crystal	symmetry	system	method	remark	result
the gas-phase reaction Hf(OtBu)4 + H2S → Hf(OtBu)3(SH) + tBuOH	-	-	r2SCAN-D4//PBE0-D3(BJ)	not checked against measurements; the saddle lies below the separated products; the barrier from the reactants' complex may be much higher	one-step enthalpic barrier at 298 K, measured from the isolated reactants -6.0 kJ/mol
the gas-phase dissociative ionization e⁻ + ZrCp(NH2) → Zr(NH2) + Cp⁺ + 2 e⁻	-	-	PBE0-D3(BJ)//ωB97X-D3(BJ)	not checked against measurements; a ground state's spin is unsure	thermochemical threshold E$_{th}$(0 K) 12.90 eV
amorphous InGaZnO$_4$ with a low mass density of 5.53 g cm⁻³	-	In atom (with a share of the trapped electrons; neighbours O at 2.11, 2.25 and 2.32 Å; nearest metal Ga at 3.12 Å; 3.23 Å from the defect) at interstitial H (charge -1; as a hydroxyl; nearest metals Ga at 2.3 Å, Ga at 2.4 Å, Ga at 3.0 Å, Ga at 3.0 Å and Ga at 3.1 Å)	LAK ΔSCF on r2SCAN geometries	not checked against measurements; a learned potential made the glass; metals trap two of the electrons, and in HSE06 such forms are almost never as stable as charge +1; includes a lasting rearrangement of the glass; without the cell's charged background, about 0.2 eV higher per unit of positive charge	ΔBE(In 3d) relative to the In mean in the defect-free film -0.36 eV
gas-phase reaction TeHI → TeH + I	-	-	PBE0-D3(BJ)	-	Te-I bond distance to the departing ligand in the reactant complex 2.687 Å; total Mayer-Wiberg bond order to the leaving ligand 0.99; k$_{rel}$ (relaxed force constant) of the bond undergoing dissociation 173 N/m; Bader fragment charge of the leaving ligand before dissociation -0.20 e; electronic dissociation energy with fragments kept at their geometries in the reactant 217 kJ/mol
gas-phase dissociation PhCOOH⁻ → Ph⁻ + HOCO	-	parent molecule: benzoic acid	ωB97M-V//ωB97X-D3(BJ)	not checked against measurements	ΔE$_{diss}$(0 K) 3.69 eV
tetragonal (P42/nmc) Hf0.5Zr0.5O2 with Ce on 6.25% of the cation sites	-	clamped to the polar phase's (001) plane at -2% biaxial strain, in its own lowest orientation, one quasi-random Hf15Zr15Ce2O64 cell	HSE06 on r2SCAN+rVV10 geometries	not checked against measurements	calculated band-gap energy (counting any defect levels) 4.3 eV
β-Si$_3$N$_4$(0001) with 6.0 NH$_2$/nm² and 6.0 NH/nm²	-	band of the Si-N stretch of NH2 bonded to Si (mixed with the motion of the slab's own bonds; bend of NH bonded to two Si; one mode per cell) at the reacting site after the step N-HfCl3* + NH3 → N-HfCl2(NH2)* + HCl (earlier: HfCl4 binds at N-H and loses Cl as HCl), 1.5 nm² cell	rev-vdW-DF2	the product may have lower forms	d$_{avg}$ of the bonds involved in the stretching mode 1.751 Å
CuAu-ordered GaAlAs$_2$	P$\bar{4}$m2, no. 115	Hf$_{\mathrm{Al}}$, an ordered alloy	DD-RSH-CAM	-	nearest-neighbour distance d$_{NN}$ of Hf (neighbour: As), charge +1 2.58 Å; off-centre displacement of the Hf atom at charge +1 0.02 Å; nearest-neighbour distance d$_{NN}$ of Hf (neighbour: As), charge 0 2.59 Å; off-centre displacement of the Hf atom at charge 0 0.04 Å